Computed values

At the HSE06 ΔSCF level, a Si atom (bonded to 1 N at 1.77 Å and 3 Si at 2.34 to 2.45 Å; 0.7 Å into the Si from the interface) in a stack of nitrided SiO<sub>2</sub> film on the Si(110) substrate (remark: atoms' shifts narrowly missed their lab check; one small model of the interface; the frozen core made Si's shifts 12% too large in test molecules) shows a core-level shift (CLS) of Si 2p from its mean binding energy at interior sites of the silicon layer of 0.86 eV.